Crystal, Symmetry, Functional, Remark, Enthalpy of mixing ΔH_mix from the P4mm end members LaBiO2I2 and LaBiO2Br2 [meV/atom]
La2Bi2O4I3Br, No. 107, vdW-DF-C09, doubtful: it includes the strain energy of another functional's geometry, 15.52